Simulation summary

Task: estimate the r2SCAN+rVV10 result for the (114) facet of tetragonal Nd2Bi [I4/mmm, no. 139].
Answer: work function φ 3.2 eV

Task: estimate the linear response in r2SCAN result for rhombohedral Ti3ON [R-3, no. 148] (spin-orbit: if heavy).
Answer: electron-phonon coupling strength 0.67

Q: What does r2SCAN+rVV10 give for the (001) surface of Cd2Sn2SbP3 [C2]?
A: The ionization energy is 4.8 eV.

Task: estimate the r²SCAN result for monoclinic KBa11Ru3OsH24O3F [Pm, no. 6].
Answer: theoretical band-gap energy 2.3 eV

Task: estimate the HSEsol result for VWO4 [P-1].
Answer: net spin moment 0.0 μB per atom

Q: What does r2SCAN's bands fitted to HSE06's (with spin-orbit coupling) give for rhombohedral Zn2GaSbO6 [R3, no. 146] (temperature: 300, bands: hse06, carriers: electrons, doping: 19)?
A: The input bandgap (HSE06+SOC) is 3.48 eV.

Q: What does Boltzmann transport with scattering in proportion to the density of states (r2SCAN's bands fitted to HSE06's, with spin-orbit coupling) give for cubic Cu4ZrSe4 [P-43m, no. 215] (temperature: 300, bands: hse06, doping: 19)?
A: The n-type Seebeck coefficient S (10¹⁹ cm⁻³, 300 K, DOS-proportional scattering) is -253 μV K⁻¹ and the p-type Seebeck coefficient S (10¹⁹ cm⁻³, 300 K, DOS-proportional scattering) is 476 μV K⁻¹.

Q: What does r2SCAN+D4 give for the (01-12) facet of rhombohedral Zr (zirconium) [R-3m, no. 166]?
A: The work function φ is 3.9 eV.
Experimentally, Zr (phase not stated) has a work function of 4.12 eV (Richardson value, thermionic emission).

Q: What does r2SCAN, harmonic give for ε1-tricopper germanide [Pmmn, no. 59]?
A: The lowest Γ-point optical phonon frequency (r2SCAN, negative if imaginary) is 103 1/cm, the highest q = 0 phonon frequency from the analytic part of the r2SCAN dynamical matrix is 242 1/cm, the minimum r2SCAN phonon frequency at cell-doubling zone-boundary points (negative if imaginary) is 64 1/cm, the phonon ω_min (r2SCAN, negative if imaginary, else 0) is 0 1/cm, the maximum phonon energy ħω_max (r²SCAN) is 242 1/cm and the avg. phonon freq. (DFT, r2SCAN) is 146 1/cm.

Task: estimate the r2SCAN+rVV10 result for orthorhombic ordered Cs0.5K0.5MgHF2 [Pmmm, no. 47].
Answer: atomic volume 14 Å³/atom

Q: What does HSE give for rhombohedral Ba4CaTiNb2O12 [R-3m, no. 166]?
A: The theoretical band-gap energy is 3.9 eV.

Q: What does rev-vdW-DF2 give for rhombohedral Tl3TaS2 [R3m, no. 160]?
A: The atomic volume is 24 Å³/atom.